Relaxed structures from a DFT study of gaseous SeH(NiPr2); name: (diisopropylamido)hydridoselenium

They can include metastable forms and fragments. An ion may have rearranged or come apart. Learned potentials proposed many of the starting structures.

The neutral form of SeH(NiPr2) (6 C, 15 H, 1 N and 1 Se atoms, singlet), relaxed in ωB97X-D3(BJ):
23
pbc="F F F"
Se 0.755 1.112 -1.678
H -0.386 0.58 -2.46
C -0.34 2.349 1.14
C -0.637 0.897 0.767
C -2.038 0.759 0.163
N 0.449 0.341 -0.058
C 0.751 -1.095 0.074
C 0 -2.009 -0.9
C 2.26 -1.328 -0.013
H -1.086 2.72 1.86
H 0.66 2.435 1.59
H -0.375 2.998 0.251
H -0.607 0.305 1.697
H -2.114 1.331 -0.776
H -2.795 1.158 0.858
H -2.294 -0.289 -0.047
H 0.43 -1.353 1.098
H -1.089 -1.86 -0.848
H 0.324 -1.823 -1.936
H 0.209 -3.065 -0.669
H 2.789 -0.71 0.727
H 2.5 -2.387 0.173
H 2.634 -1.065 -1.014

The cation of SeH(NiPr2) (6 C, 15 H, 1 N and 1 Se atoms, charge +1, doublet), relaxed in ωB97X-D3(BJ):
23
pbc="F F F"
Se -0.173 0.788 -2.054
H 0.525 -0.37 -2.624
C 0.471 1.597 1.476
C -0.705 1.006 0.692
C -1.659 2.074 0.174
N -0.173 0.148 -0.393
C 0.37 -1.188 -0.04
C -0.522 -2.285 -0.621
C 1.843 -1.328 -0.421
H 0.082 2.17 2.33
H 1.139 0.817 1.87
H 1.056 2.277 0.838
H -1.263 0.307 1.337
H -1.139 2.836 -0.428
H -2.099 2.597 1.035
H -2.485 1.641 -0.411
H 0.29 -1.215 1.057
H -1.572 -2.149 -0.324
H -0.468 -2.314 -1.721
H -0.182 -3.261 -0.246
H 2.438 -0.482 -0.048
H 2.236 -2.251 0.03
H 1.989 -1.415 -1.508

The anion of SeH(NiPr2) (6 C, 15 H, 1 N and 1 Se atoms, charge -1, doublet), relaxed in ωB97X-D3(BJ):
23
pbc="F F F"
Se 1.113 -1.727 2.851
H 0.498 -2.933 2.275
C 1.163 -0.887 -2.133
C 0.371 -0.743 -0.834
C -0.731 -1.808 -0.726
N -0.25 0.569 -0.788
C -0.449 1.046 0.569
C 0.834 1.753 1.03
C -1.654 1.985 0.606
H 1.643 -1.878 -2.189
H 1.952 -0.12 -2.194
H 0.501 -0.764 -3.007
H 1.035 -0.898 0.039
H -1.251 -1.729 0.241
H -0.281 -2.812 -0.772
H -1.461 -1.701 -1.547
H -0.599 0.201 1.269
H 1.672 1.042 1.068
H 0.694 2.144 2.05
H 1.084 2.589 0.354
H -1.495 2.845 -0.067
H -1.823 2.363 1.628
H -2.567 1.461 0.277
